We ran HSE06 on orthorhombic Li5MnN2 [Pmmm] and found that its calculated VBM–CBM gap is 0.00 eV. When orthorhombic Mn3SnBi [Pnma] is calculated with r2SCAN+rVV10, the net magnetization is 0.00 μB per atom. When cubic K3NaSn2Se(311) [Fd-3m] is calculated with r2SCAN+rVV10 (remark: may be polar), the specific surface energy is 0.35 J/m2. When monoclinic Co2Mn4O11 [C2/c] is calculated with r2SCAN+U, the net magnetization is 0.00 μB per atom.